First-principles data

Formula, Case, Theory, "μ_cell(after adsorption) − μ_cell(before adsorption), positive for the positive end outward [e Å]", ΔWF upon adsorption [eV], Zero-point energy correction to the adsorption energy [eV], "Harmonic-limit adsorption entropy at 250 °C, 1 bar [J/(mol K)]"
clean (0001) facet of Ru, "H2O adsorbed on a full inhibitor layer of N,N-dimethylaniline (bound by PhNMe2 → C8H10N* + ½ H2; 1.9 per nm²), lateral cell area: 1.57 nm²", r²SCAN+rVV10, -0.04, 0.05, 0.04, -115